First-principles data

| Crystal | Symmetry | Method | Remark | Heat of formation [eV/atom] |
|---|---|---|---|---|
| α-BaZrP2O8 | - | MACE-MPA-0+D3(BJ) (machine-learned potential) | - | -3.04 |
| LiCuSe | P-6m2, hexagonal | SevenNet-l3i5 (machine-learned potential) | - | -0.56 |
| MgCuZn | I4mm, tetragonal | hybrid DFT (HSE06) | doubtful: it includes the strain energy of another functional's geometry | -0.10 |
| Nb2Pt3 | Immm, orthorhombic | hybrid DFT (HSE06) | - | -0.81 |
| Na2CdGeS4 | I-42m, tetragonal | MACE-MPA-0 (machine-learned potential) | - | -0.76 |
| AgScGeO4 | I-4, tetragonal | DFT (r2SCAN) | - | -2.08 |
| YZn5Sb | P4/mmm, tetragonal | hybrid DFT (HSE06) | - | -0.11 |
| Cs2SrPbBi2 | P-4m2 | PBEsol+D3 | - | -0.53 |
| Y2VIr3 | R-3m, rhombohedral | DFT (PBEsol) | - | -0.79 |
| In3Ga2As4Sb | R3m, rhombohedral | DFT (PBEsol) | - | -0.16 |
| LuVS4 | C2/c, monoclinic | hybrid DFT (HSE06) | - | -1.23 |
| Ga2Al2N3Sb | C2, monoclinic | PET-OMAD-S (machine-learned potential) | - | -0.40 |
| LaGaSi | C2/m, monoclinic | r2SCAN+D4+SOC | - | -0.64 |
| Ir2InGe | P4/mmm | DFT (PBEsol) | - | -0.12 |
| KCsLiVTe4 | I-4 | r2SCAN+SOC | - | -0.83 |
| Ni3PdIn4 | Im-3m, cubic | DFT (r2SCAN) | - | -0.21 |
| BaZnIn2Ge | Imm2, orthorhombic | hybrid DFT (HSE06) | - | -0.37 |
| AcInTe2 | P21/m, monoclinic | DFT (r2SCAN) | - | -1.33 |
| MgZn3SeTe3 | R3m, rhombohedral | PBEsol+D3(BJ) | doubtful: it includes the strain energy of another functional's geometry | -0.50 |
| Y2RhPd | Fm-3m, cubic | MS2 | - | -0.80 |
| As4O5 | P21/m, monoclinic | HSE06+D3(BJ) | - | -1.02 |
| Sn4P7N | R3, rhombohedral | DFT (r2SCAN) | doubtful | 0.07 |
| MnCoRhSn | Pmmm, orthorhombic | hybrid DFT (HSE06) | doubtful: it relaxed to a cell whose proportions differ from the given one's by over 8% | -0.47 |
| ordered Sc0.6Ga0.4N | R-3m, rhombohedral | BEEF-vdW | - | -1.09 |